DFT results

α-cristobalite SiO2 (101) slab, NH2 coverage 4.9 nm⁻², etch step (*O)3Si(NH2) + HCl(g) → (*O)2SiCl(NH2) + *OH (HCl breaking the Si-O back bond), 1.63 nm² supercell
functional: transition-state theory on HSE06-D3(BJ)//r2SCAN+rVV10
remark: r2SCAN+rVV10 missed its lab check on barriers; a higher saddle may lie on the way; a proton is already shared or passed in the adsorbed state; the surface is metastable, as it has a lower form
common logarithm of the rate coefficient in s⁻¹ for crossing the barrier from the adsorbed state at 25 °C: -19.9
common logarithm of the rate coefficient in s⁻¹ for crossing the barrier from the adsorbed state at 250 °C: -6.0
common logarithm of the rate coefficient in s⁻¹ for crossing the barrier from the adsorbed state at 600 °C: 1.5